* NaFeO6Br (P312): LDA+U magnetic moment 0.22 μB per atom